DFT results

| crystal | symmetry | case | theory | remark | result |
|---|---|---|---|---|---|
| α-quartz SiO2 | - | complex formed by a boron atom occupying a silicon lattice site and an oxygen-site vacancy (BSi–VO), overall spin moment 0 μB when the defect charge is +1, 1 μB when it is 0, metastable arrangement when it is 0 | HISS | such values missed their lab check | Franck–Condon relaxation energy in charge state +1 after a vertical transition from charge state 0 3.19 eV |
| 4H-SiC | - | beryllium atom occupying a silicon lattice site (BeSi), Si_h site, net magnetic moment 1 μB when the charge is -1 and 0 μB when it is -2 | r²SCAN | from an extrapolated curve; such values missed their lab check | Franck–Condon relaxation energy in charge state -1 after a vertical transition from charge state -2 0.35 eV; mean number of phonons emitted (Huang–Rhys factor) on relaxing in charge state -1 from the charge -2 geometry 5.9 |
| monoclinic HfO2 | #14 | manganese atom occupying a hafnium lattice site (MnHf), spin-polarized, total moment 4 μB at charge state -1 and 5 μB at charge state -2 | HISS | such values missed their lab check | Franck–Condon relaxation energy in charge state -1 after a vertical transition from charge state -2 1.54 eV; mean number of phonons emitted (Huang–Rhys factor) on relaxing in charge state -1 from the charge -2 geometry 33; effective phonon energy at charge -1, -1/-2 configuration coordinate 43 meV; Franck–Condon relaxation energy in charge state -2 after a vertical transition from charge state -1 1.76 eV; mean number of phonons emitted (Huang–Rhys factor) on relaxing in charge state -2 from the charge -1 geometry 45; effective phonon energy at charge -2, -1/-2 configuration coordinate 36 meV |
| monoclinic ZrO2 | #14 | rhodium atom occupying a zirconium lattice site (RhZr), overall spin moment 1 μB when the defect charge is -4, 0 μB when it is -5, metastable arrangement when it is -5 | DD-r2SCAN | one charge is never the lowest (negative U); it has rearranged away from the named sites; a lower electronic state was found; such values missed their lab check | Franck–Condon relaxation energy in charge state -4 after a vertical transition from charge state -5 1.43 eV; Franck–Condon relaxation energy in charge state -5 after a vertical transition from charge state -4 1.80 eV |
| sinoite (Si2N2O) | - | silicon-site vacancy (VSi), overall spin moment 0 μB when the defect charge is -2, 1 μB when it is -3, metastable arrangement when it is -3 | r²SCAN | a lower electronic state was found; such values missed their lab check | Franck–Condon relaxation energy in charge state -2 after a vertical transition from charge state -3 1.75 eV; Franck–Condon relaxation energy in charge state -3 after a vertical transition from charge state -2 3.48 eV |
| α-Al2O3 | #167 | phosphorus atom occupying an aluminum lattice site (PAl), spin-polarized, total moment 1 μB at charge state -1 and 0 μB at charge state -2 | r²SCAN | such values missed their lab check | Franck–Condon relaxation energy in charge state -1 after a vertical transition from charge state -2 1.80 eV; mean number of phonons emitted (Huang–Rhys factor) on relaxing in charge state -1 from the charge -2 geometry 36; effective phonon energy at charge -1, -1/-2 configuration coordinate 44 meV; Franck–Condon relaxation energy in charge state -2 after a vertical transition from charge state -1 1.68 eV; mean number of phonons emitted (Huang–Rhys factor) on relaxing in charge state -2 from the charge -1 geometry 34; effective phonon energy at charge -2, -1/-2 configuration coordinate 42 meV |
| bixbyite In2O3 | #206 | beryllium atom occupying an indium lattice site (BeIn), In site in a shell of 6 O, mean radius 2.19 Å, charge states 0 and -1 with net moments of 1 μB and 0 μB respectively | r²SCAN | the same atoms are lower as another defect; from an extrapolated curve; such values missed their lab check | Franck–Condon relaxation energy in charge state 0 after a vertical transition from charge state -1 0.46 eV; mean number of phonons emitted (Huang–Rhys factor) on relaxing in charge state 0 from the charge -1 geometry 13 |
| zinc-blende Si0.5Ge0.5 | - | rhodium atom occupying a silicon lattice site (RhSi), ordered compound, not a random alloy, M_tot(q = +1) = 0 μB, M_tot(q = 0) = 1 μB | HISS | the same atoms are lower as another defect; such values missed their lab check | Franck–Condon relaxation energy in charge state +1 after a vertical transition from charge state 0 0.17 eV; mean number of phonons emitted (Huang–Rhys factor) on relaxing in charge state +1 from the charge 0 geometry 12; effective phonon energy at charge +1, +1/0 configuration coordinate 14 meV; Franck–Condon relaxation energy in charge state 0 after a vertical transition from charge state +1 0.16 eV; mean number of phonons emitted (Huang–Rhys factor) on relaxing in charge state 0 from the charge +1 geometry 12; effective phonon energy at charge 0, +1/0 configuration coordinate 13 meV |
| β-Ga2O3 | #12 | copper atom occupying a gallium lattice site (CuGa), Ga site in a shell of 6 O, mean radius 2.00 Å, charge states +1 and 0 with net moments of 3 μB and 2 μB respectively | HISS | such values missed their lab check | Franck–Condon relaxation energy in charge state +1 after a vertical transition from charge state 0 1.10 eV; mean number of phonons emitted (Huang–Rhys factor) on relaxing in charge state +1 from the charge 0 geometry 28; effective phonon energy at charge +1, +1/0 configuration coordinate 33 meV; Franck–Condon relaxation energy in charge state 0 after a vertical transition from charge state +1 1.32 eV; mean number of phonons emitted (Huang–Rhys factor) on relaxing in charge state 0 from the charge +1 geometry 30; effective phonon energy at charge 0, +1/0 configuration coordinate 38 meV |
| β-Si3N4 | - | complex formed by a silicon-on-nitrogen antisite defect and a nitrogen-site vacancy (SiN–VN), on N bonded to 3 Si at 1.73 Å on average and N bonded to 3 Si at 1.74 Å on average, magnetization 1 μB per cell at charge +1 and 0 μB per cell at charge 0, not the lowest-energy form at charge +1 | r²SCAN | such values missed their lab check | Franck–Condon relaxation energy in charge state +1 after a vertical transition from charge state 0 0.73 eV; mean number of phonons emitted (Huang–Rhys factor) on relaxing in charge state +1 from the charge 0 geometry 14; effective phonon energy at charge +1, +1/0 configuration coordinate 42 meV; Franck–Condon relaxation energy in charge state 0 after a vertical transition from charge state +1 0.90 eV; mean number of phonons emitted (Huang–Rhys factor) on relaxing in charge state 0 from the charge +1 geometry 16; effective phonon energy at charge 0, +1/0 configuration coordinate 48 meV |
| AlN | - | complex formed by an yttrium atom occupying an aluminum lattice site and an aluminum-site vacancy (YAl–VAl), spin-polarized, total moment 3 μB at charge state 0 and 2 μB at charge state -1 | HSE | the spin is unsure; such values missed their lab check | Franck–Condon relaxation energy in charge state 0 after a vertical transition from charge state -1 0.52 eV; mean number of phonons emitted (Huang–Rhys factor) on relaxing in charge state 0 from the charge -1 geometry 9.8; effective phonon energy at charge 0, 0/-1 configuration coordinate 40 meV; Franck–Condon relaxation energy in charge state -1 after a vertical transition from charge state 0 0.50 eV; mean number of phonons emitted (Huang–Rhys factor) on relaxing in charge state -1 from the charge 0 geometry 9.4; effective phonon energy at charge -1, 0/-1 configuration coordinate 40 meV |
| InGaZnO4 | P2/m | Li on Zn's site next to a vacancy of O, with its cations ordered, on the O site with 3 In + 1 Zn neighbours at a mean 2.12 Å, net spin 0 μB at charge +1 and 1 μB at charge 0, in a metastable form at charge +1 | HISS | one charge is never the lowest (negative U); such values missed their lab check | Franck–Condon relaxation energy in charge state +1 after a vertical transition from charge state 0 1.18 eV; mean number of phonons emitted (Huang–Rhys factor) on relaxing in charge state +1 from the charge 0 geometry 51; effective phonon energy at charge +1, +1/0 configuration coordinate 19 meV; effective phonon energy at charge 0, +1/0 configuration coordinate 20 meV; full width at half maximum of the emission band at 0 K for hole capture at charge 0 0.45 eV |